With HSE06, we obtain for VPd5Te (P4/mmm) (-1.5% uniaxial strain along [001]) a net magnetic moment μ of 0.00 Bohr magnetons per atom. Calculations on CoNi5O8 (F-43m, #216) ((111) plane strained biaxially by +1%) with PBEsol (remark: doubtful) yield a net magnetic moment μ of 0.07 Bohr magnetons per atom.